At the r²SCAN+rVV10 level, an adsorbed tin cluster of 5 atoms on clean GaAs(110) (most stable structure located, not reacted with the substrate) (remark: this method missed its lab check; the flat form isn't level) shows a binding energy per atom against isolated adatoms (positive if bound) of 0.46 eV, an energy to detach one atom as an isolated adatom of 0.75 eV, a binding energy per atom against free atoms (positive if bound) of 3.12 eV and an energy to split into adsorbed clusters of 3 and 2 atoms of 1.03 eV. According to LAK on r²SCAN geometries, an O atom (bonded to 2 In and 2 Zn; to 2 In and 1 Zn without the defect; 2.55 Å from the defect) at an O vacancy with one H 3.9 Å away (charge +1; as H on metal; the missing O was bonded to 1 In and 3 Zn; the metals nearest to the vacant site are Zn at 2.0 Å, Zn at 2.1 Å, Zn at 2.4 Å, In at 2.5 Å and In at 3.0 Å) in a-In–Ga–Zn–O with cation ratio In:Ga:Zn = 3:1:1 (remark: such values missed their lab check; a learned potential made the glass; the sign means little, as η is near 1) has a quadrupole coupling C_Q of ¹⁷O of 3.81 MHz. At the PBEsol with a finer k-mesh on r²SCAN+rVV10 geometries level, the Mo/o-Hf₀.₅Zr₀.₅O₂/Mo stack in short circuit ((001)-oriented Pca2_1 film, (110)-oriented metal) (8 cation layers thick, ordered cation sublattice, bcc Mo matched to the film's in-plane cell, single-domain model with abrupt interfaces, polarization taken relative to cubic fluorite, W-substituted first electrode plane at the top interface, polarization pointing toward that interface) (remark: the same calculation in HSE06 missed its lab check) shows an electron barrier (interface that the polarization points away from) of 1.33 eV, an electron barrier (interface that the polarization points toward) of 1.75 eV, a hole barrier (interface that the polarization points away from) of 2.71 eV and a hole barrier (interface that the polarization points toward) of 2.30 eV. At the DD-RSH-CAM level, Cr(Al) in Al₇BN₈ (Cm) (alloy with ordered site occupancy, 4b crystallographic site with 4 adjacent nitrogen atoms, 1.90 Å away on average) (remark: less sure for a partly filled d or f shell; this method missed its lab check) shows a transition level above valence band (+2/+1) of 0.65 eV, a transition level below conduction band (+2/+1) of 5.24 eV, a transition level above valence band (+1/0) of 2.50 eV, a transition level below conduction band (+1/0) of 3.40 eV, a transition level above valence band (0/-1) of 3.80 eV and a transition level below conduction band (0/-1) of 2.10 eV. According to PBEsol on rescaled r²SCAN geometries, a free-standing 1.06 nm diameter [001] nanowire of Al3Ti (I4/mmm) (D022 structure, 48 atoms per repeat, as Al36Ti12) (remark: not checked against measurements; partly reconstructed from the ideal cut) has an excess energy over the bulk crystal (0 K) of 0.748 eV/atom and an excess energy per nominal surface area (0 K) of 2.03 J/m². According to r2SCAN meta-GGA, an O atom (bonded to 2 In and 1 Ga; 3.47 Å from the defect) at an O vacancy holding one H (charge +1; as H on metal; the missing O was bonded to 1 In and 2 Ga; nearest metals In at 1.6 Å, Ga at 1.9 Å, Ga at 3.2 Å, In at 3.2 Å and Ga at 3.3 Å) in amorphous In-Ga-O with In:Ga = 2:1 (remark: such values missed their lab check; a learned potential made the glass; includes a lasting rearrangement of the glass) has a quadrupole coupling C_Q of ¹⁷O of 5.09 MHz and a field-gradient asymmetry η of 0.16. According to PBEsol ΔSCF on HSE06 geometries, an O atom (bonded to 1 Si at 1.60 Å and 1 Ga at 1.80 Å with an angle of 118°; 5.2 Å from the defect's centre; 1.1 Å into the amorphous SiO2 from the interface at the Ga face (0001) of GaN) at an O vacancy with added H (charge -1; 0.9 Å into the amorphous SiO2 from the interface at the Ga face (0001) of GaN) in a stack of SiO₂/GaN (polar faces) (remark: atoms' shifts narrowly missed their lab check; one small model of the interface; atoms move off their sites) has a core-level O 1s binding-energy shift (relative to the same atom without the defect) of -0.30 eV, an initial-state part of the O 1s shift (relative to the same atom without the defect) of -0.32 eV and a final-state (screening) part of the O 1s shift (relative to the same atom without the defect) of 0.02 eV. According to HSE06 (partly with r²SCAN force constants) + T-matrix and Boltzmann transport, Mgᵢ in wurtzite AlN (neutral defects, 1 × 10²⁰ cm⁻³, directionally averaged) (remark: the same calculation in r2SCAN missed its lab check) has a lattice thermal conductivity at 200 K of 185 W/(m K), a lattice thermal conductivity at 400 K of 96.0 W/(m K) and a lattice thermal conductivity at 600 K of 69.8 W/(m K).